{"compound": "Cd2OSe", "space_group": "I-42d", "system": "holes", "method": "r2SCAN with spin–orbit coupling", "remark": "The undoped crystal's own electrons and holes change the coefficient by 10 μV/K or more up to 10¹⁸ per cm³ at 300 K, up to 10¹⁹ at 600 K and up to 10²⁰ at 900 K, and the second set's often at heavier doping and lower temperature too. Those values, of which some even have their sign reversed, hang on the gap, and on giving electrons and holes the same relaxation time. r2SCAN usually makes a gap too narrow. HSE06 gives these bands a gap of 0.81 eV", "Seebeck coefficient at 900 K (doping 1e+18 per cm³) [μV/K]": -146, "Seebeck coefficient at 900 K (doping 1e+19 per cm³) [μV/K]": -106, "Seebeck coefficient at 900 K (doping 1e+20 per cm³) [μV/K]": 282, "Seebeck coefficient at 900 K (doping 1e+21 per cm³) [μV/K]": 185}
{"compound": "A-type dipraseodymium trioxide", "system": "free carriers (electrons)", "method": "HSE06 hybrid DFT", "Seebeck coefficient at 900 K (doping 1e+18 per cm³) [μV/K]": -701, "Seebeck coefficient at 900 K (doping 1e+19 per cm³) [μV/K]": -503, "Seebeck coefficient at 900 K (doping 1e+20 per cm³) [μV/K]": -311, "Seebeck coefficient at 900 K (doping 1e+21 per cm³) [μV/K]": -158}
{"compound": "potassium barium molybdenum oxide K2BaMo2O8", "space_group": "R-3m", "system": "hole-type charge carriers", "method": "r2SCAN with spin–orbit coupling", "remark": "The holes are so heavy that they may hop rather than move in bands, which the calculation assumes", "Seebeck coefficient at 900 K (doping 1e+18 per cm³) [μV/K]": 868, "Seebeck coefficient at 900 K (doping 1e+19 per cm³) [μV/K]": 670, "Seebeck coefficient at 900 K (doping 1e+20 per cm³) [μV/K]": 472, "Seebeck coefficient at 900 K (doping 1e+21 per cm³) [μV/K]": 276}
{"compound": "Ca2GeS4", "space_group": "Pnma", "system": "electrons", "method": "HSE06 with spin–orbit coupling", "Seebeck coefficient at 900 K (doping 1e+18 per cm³) [μV/K]": -695, "Seebeck coefficient at 900 K (doping 1e+19 per cm³) [μV/K]": -497, "Seebeck coefficient at 900 K (doping 1e+20 per cm³) [μV/K]": -300, "Seebeck coefficient at 900 K (doping 1e+21 per cm³) [μV/K]": -114}
{"compound": "ordered Hg0.25Zn0.75S", "space_group": "P-43m", "system": "hole-type charge carriers", "method": "HSE06 with spin–orbit coupling", "Seebeck coefficient at 900 K (doping 1e+18 per cm³) [μV/K]": 749, "Seebeck coefficient at 900 K (doping 1e+19 per cm³) [μV/K]": 551, "Seebeck coefficient at 900 K (doping 1e+20 per cm³) [μV/K]": 354, "Seebeck coefficient at 900 K (doping 1e+21 per cm³) [μV/K]": 170}
{"compound": "Ag2In2Te3S", "space_group": "C2", "system": "electrons", "method": "HSE06 with spin–orbit coupling", "Seebeck coefficient at 900 K (doping 1e+18 per cm³) [μV/K]": -361, "Seebeck coefficient at 900 K (doping 1e+19 per cm³) [μV/K]": -181, "Seebeck coefficient at 900 K (doping 1e+20 per cm³) [μV/K]": -69}
{"compound": "Pb4Zr3TiO12", "space_group": "Cm", "system": "electrons", "method": "HSE06 with spin–orbit coupling", "Seebeck coefficient at 900 K (doping 1e+18 per cm³) [μV/K]": -605, "Seebeck coefficient at 900 K (doping 1e+19 per cm³) [μV/K]": -408, "Seebeck coefficient at 900 K (doping 1e+20 per cm³) [μV/K]": -224, "Seebeck coefficient at 900 K (doping 1e+21 per cm³) [μV/K]": -82}
{"compound": "rubidium metavanadate", "space_group": "Pbcm", "system": "hole-type charge carriers", "method": "r2SCAN with spin–orbit coupling", "remark": "The holes are so heavy that they may hop rather than move in bands, which the calculation assumes", "Seebeck coefficient at 900 K (doping 1e+18 per cm³) [μV/K]": 877, "Seebeck coefficient at 900 K (doping 1e+19 per cm³) [μV/K]": 679, "Seebeck coefficient at 900 K (doping 1e+20 per cm³) [μV/K]": 480, "Seebeck coefficient at 900 K (doping 1e+21 per cm³) [μV/K]": 281}
{"compound": "barium lanthanum gold telluride BaLaAuTe3", "space_group": "Cmcm", "system": "free carriers (electrons)", "method": "HSE06 with spin–orbit coupling", "Seebeck coefficient at 900 K (doping 1e+18 per cm³) [μV/K]": -612, "Seebeck coefficient at 900 K (doping 1e+19 per cm³) [μV/K]": -418, "Seebeck coefficient at 900 K (doping 1e+20 per cm³) [μV/K]": -226, "Seebeck coefficient at 900 K (doping 1e+21 per cm³) [μV/K]": -77}
{"compound": "calcium bismuth gallium oxide Ca2BiGaO6", "space_group": "P21/c", "system": "free carriers (electrons)", "method": "HSE06 with spin–orbit coupling", "Seebeck coefficient at 900 K (doping 1e+18 per cm³) [μV/K]": -556, "Seebeck coefficient at 900 K (doping 1e+19 per cm³) [μV/K]": -360, "Seebeck coefficient at 900 K (doping 1e+20 per cm³) [μV/K]": -175}
{"compound": "In4B6O15", "space_group": "R3", "system": "free carriers (electrons)", "method": "HSE06 with spin–orbit coupling", "Seebeck coefficient at 900 K (doping 1e+18 per cm³) [μV/K]": -559, "Seebeck coefficient at 900 K (doping 1e+19 per cm³) [μV/K]": -362, "Seebeck coefficient at 900 K (doping 1e+20 per cm³) [μV/K]": -176}
{"compound": "2H-carborundum", "system": "hole-type charge carriers", "method": "r2SCAN with spin–orbit coupling", "Seebeck coefficient at 900 K (doping 1e+18 per cm³) [μV/K]": 734, "Seebeck coefficient at 900 K (doping 1e+19 per cm³) [μV/K]": 535, "Seebeck coefficient at 900 K (doping 1e+20 per cm³) [μV/K]": 339, "Seebeck coefficient at 900 K (doping 1e+21 per cm³) [μV/K]": 158}
{"compound": "yttrium orthoscandate", "space_group": "Ibca", "system": "hole-type charge carriers", "method": "r2SCAN with spin–orbit coupling", "Seebeck coefficient at 900 K (doping 1e+18 per cm³) [μV/K]": 826, "Seebeck coefficient at 900 K (doping 1e+19 per cm³) [μV/K]": 628, "Seebeck coefficient at 900 K (doping 1e+20 per cm³) [μV/K]": 429, "Seebeck coefficient at 900 K (doping 1e+21 per cm³) [μV/K]": 232}
{"compound": "calcium molybdenum oxide CaMo2O7", "space_group": "P21", "system": "free carriers (electrons)", "method": "r2SCAN with spin–orbit coupling", "remark": "The electrons are so heavy that they may hop rather than move in bands, which the calculation assumes", "Seebeck coefficient at 900 K (doping 1e+18 per cm³) [μV/K]": -819, "Seebeck coefficient at 900 K (doping 1e+19 per cm³) [μV/K]": -620, "Seebeck coefficient at 900 K (doping 1e+20 per cm³) [μV/K]": -422, "Seebeck coefficient at 900 K (doping 1e+21 per cm³) [μV/K]": -221}
{"compound": "aluminate sodalite Sr4Al6O12Se", "system": "hole-type charge carriers", "method": "HSE06 with spin–orbit coupling", "remark": "The holes are so heavy that they may hop rather than move in bands, which the calculation assumes", "Seebeck coefficient at 900 K (doping 1e+18 per cm³) [μV/K]": 793, "Seebeck coefficient at 900 K (doping 1e+19 per cm³) [μV/K]": 595, "Seebeck coefficient at 900 K (doping 1e+20 per cm³) [μV/K]": 395, "Seebeck coefficient at 900 K (doping 1e+21 per cm³) [μV/K]": 189}
{"compound": "2H-moly disulfide", "system": "hole-type charge carriers", "method": "HSE06 with spin–orbit coupling", "Seebeck coefficient at 900 K (doping 1e+18 per cm³) [μV/K]": 594, "Seebeck coefficient at 900 K (doping 1e+19 per cm³) [μV/K]": 397, "Seebeck coefficient at 900 K (doping 1e+20 per cm³) [μV/K]": 209, "Seebeck coefficient at 900 K (doping 1e+21 per cm³) [μV/K]": 77}